Within LAK on r2SCAN geometries, an H atom (neighbours Zn at 1.74 Å (which has 3 O), Zn at 1.76 Å (4 O); nearest O at 2.39 and 2.49 Å) with the most spin in its sphere at interstitial H (charge 0; as H on metal; nearest metals Zn at 1.7 Å, Zn at 1.8 Å, In at 3.0 Å, Zn at 3.1 Å and Ga at 3.5 Å) in low-density a-InGaZnO₄ model with ρ = 5.24 g·cm⁻³ (remark: a learned potential made the glass; the structure isn't a minimum in HSE06; this form is never the stable one in HSE06) is found to have a local s spin magnetization inside the PAW sphere of 0.187 electrons.